crystal; symmetry; system; theory; result; observed
Pb2CrO5; C2/m; -; r2SCAN; "ρ 6.98 g/cm3; formation energy with respect to competing phases -30 meV atom⁻¹; cohesion energy 4.59 eV atom⁻¹"; density = 7.01 g/cm³ (phoenicochroite)
Ti₂ReTc; Fm3̄m, #225; -; r2SCAN; "ρ 10.61 g/cm3; cohesion energy 6.27 eV atom⁻¹; density of states at the Fermi energy 0.71 per eV per atom"; -
Mn5Sb2O12; R-3; -; r2SCAN; "ρ 5.67 g/cm3; cohesion energy 4.76 eV atom⁻¹"; -
PbHfO₄; P2₁2₁2, #18; -; r2SCAN; "ρ 9.67 g/cm3; formation energy with respect to competing phases 32 meV atom⁻¹; cohesion energy 5.77 eV atom⁻¹"; -
chalcopyrite silver aluminum sulfide; -; -; r2SCAN+rVV10; "ρ 3.94 g/cm3; formation energy with respect to competing phases -67 meV atom⁻¹; cohesion energy 4.17 eV atom⁻¹"; density = 3.94 g/cm³ (chalcopyrite)
LiCrF₄; C2, #5; -; r2SCAN+U; ρ 3.55 g/cm3; -
Cu₂GaAlSe₄; I4̄, #82; -; r2SCAN; "ρ 5.16 g/cm3; formation energy with respect to competing phases 1 meV atom⁻¹; cohesion energy 3.70 eV atom⁻¹"; -
MnPd₂F₆; Aea2, #41; -; r2SCAN+U; "ρ 5.33 g/cm3; formation energy with respect to competing phases 42 meV atom⁻¹"; -
YScIn; Pnma; no spin; r2SCAN; "ρ 5.20 g/cm3; cohesion energy 3.97 eV atom⁻¹; density of states at the Fermi energy 1.00 per eV per atom"; -
Ca₄P₂O; I4/mmm, #139; -; r2SCAN; "ρ 2.61 g/cm3; formation energy with respect to competing phases -34 meV atom⁻¹; cohesion energy 4.47 eV atom⁻¹"; -
KCuZnAs4; I-4m2; -; r2SCAN; "ρ 4.69 g/cm3; formation energy with respect to competing phases 101 meV atom⁻¹; cohesion energy 2.73 eV atom⁻¹; density of states at the Fermi energy 0.22 per eV per atom"; -
NiB₂S₂; P3m1, #156; -; PBE; "ρ 4.16 g/cm3; formation energy with respect to competing phases 360 meV atom⁻¹; cohesion energy 4.70 eV atom⁻¹"; -
BaTa2O6; Pbam; -; PBE; "ρ 7.71 g/cm3; formation energy with respect to competing phases -46 meV atom⁻¹; cohesion energy 7.11 eV atom⁻¹"; BaTa2O6 (hexagonal, P6/mmm): density = 7.65 g/cm³ (experimental density)
Sr₅As₃H; P6₃/mcm, #193; -; r2SCAN+rVV10; "ρ 4.52 g/cm3; formation energy with respect to competing phases -32 meV atom⁻¹; cohesion energy 3.64 eV atom⁻¹"; -
K2CoCl6; Fm-3m; -; r2SCAN+U; "ρ 2.59 g/cm3; formation energy with respect to competing phases 107 meV atom⁻¹; density of states at the Fermi energy 0.42 per eV per atom"; -
cesium copper trichloride; P6₃, #173; -; r2SCAN+rVV10; "ρ 2.52 g/cm3; formation energy with respect to competing phases 105 meV atom⁻¹; cohesion energy 3.14 eV atom⁻¹"; -
NaSrZn₂Ge₂; P3̄m1, #164; -; r2SCAN; "ρ 4.67 g/cm3; formation energy with respect to competing phases 58 meV atom⁻¹; density of states at the Fermi energy 0.55 per eV per atom"; -
KBa₂CoO₄; C2/c, #15; -; r2SCAN+U; "ρ 4.86 g/cm3; formation energy with respect to competing phases 44 meV atom⁻¹"; -
Mg₂Co₃Ni; Cmcm, #63; -; r2SCAN; "ρ 5.99 g/cm3; formation energy with respect to competing phases 44 meV atom⁻¹; cohesion energy 3.73 eV atom⁻¹; density of states at the Fermi energy 0.77 per eV per atom"; -
bismuth oxide; Pnma, #62; -; r2SCAN+D4; ρ 9.26 g/cm3; Bi2O3 (α (bismite), P21/c): density = 9.371 g/cm³ (X-ray)
Mg4CdS5; R-3m; -; r2SCAN+rVV10; "ρ 3.41 g/cm3; formation energy with respect to competing phases 18 meV atom⁻¹; cohesion energy 3.90 eV atom⁻¹"; -
cesium nickel chloride; P6₃/mmc, #194; -; r2SCAN+rVV10; "ρ 3.85 g/cm3; cohesion energy 3.61 eV atom⁻¹"; -
K₂Cu₃P₂; R3̄m, #166; -; HSE06; "ρ 2.91 g/cm3; formation energy with respect to competing phases 158 meV atom⁻¹"; -
Fe₃V₂O₈; P1̄, #2; -; r2SCAN+U; "ρ 4.63 g/cm3; formation energy with respect to competing phases 81 meV atom⁻¹"; -
Na₂MnFeO₄; P2/c, #13; -; r2SCAN; "ρ 4.37 g/cm3; formation energy with respect to competing phases 42 meV atom⁻¹; cohesion energy 4.57 eV atom⁻¹"; -
Li₂NiIn; F4̄3m, #216; -; r2SCAN; "ρ 5.32 g/cm3; formation energy with respect to competing phases 65 meV atom⁻¹; cohesion energy 2.75 eV atom⁻¹; density of states at the Fermi energy 0.45 per eV per atom"; -
RbSbTe₂; P6₃/mmc, #194; -; r2SCAN+rVV10; "ρ 5.21 g/cm3; formation energy with respect to competing phases -1 meV atom⁻¹; cohesion energy 2.76 eV atom⁻¹"; -
Be₃O(CN₂)₂; I4̄m2, #119; -; r2SCAN; "ρ 2.33 g/cm3; cohesion energy 5.86 eV atom⁻¹"; -
bismuth oxyfluoride; R3̄m, #166; -; r2SCAN+D4; "ρ 8.82 g/cm3; formation energy with respect to competing phases 36 meV atom⁻¹"; BiOF (E0_1 type, P4/nmm): density = 9.1 g/cm³
thallium dihydrogen phosphate; P2₁, #4; -; r2SCAN+rVV10; "ρ 4.96 g/cm3; formation energy with respect to competing phases 6 meV atom⁻¹; cohesion energy 4.43 eV atom⁻¹"; TlH2PO4 (phase not stated): density = 4.726 g/cm³ (monoclinic)
Cs₄TlIn₂; I4/m, #87; nonmagnetic calculation; PBE; "ρ 3.75 g/cm3; cohesion energy 1.41 eV atom⁻¹; density of states at the Fermi energy 0.78 per eV per atom"; -
SrTiTeO₆; P312, #149; -; r2SCAN; "ρ 4.76 g/cm3; formation energy with respect to competing phases -39 meV atom⁻¹; cohesion energy 5.32 eV atom⁻¹"; -